Computed values

Compound	System	Theory	Remark	ΔEr (each adsorbed species calculated separately) [eV]
reaction Ir(EtCp)* → Ir* + (EtCp)* on Ir(100)	-	r²SCAN+rVV10//rev-vdW-DF2	this method puts whole depositions too far uphill	0.00
the reaction HCOOH* → HCO* + OH* on Rh(211) precovered with 1.7 (EtCp) per nm²	1.78 nm² cell	RPBE//rev-vdW-DF2	not checked against measurements	-0.54
reaction Mo(N(CH3)2)4* → Mo(N(CH3)2)3* + N(CH3)2* on Mo(321) precovered with 7.2 C per nm²	periodic surface cell of 1.67 square nanometres	r²SCAN+rVV10//rev-vdW-DF2	this method puts whole depositions too far uphill; the surface itself rearranges; an adsorbed state may be short-lived	-2.78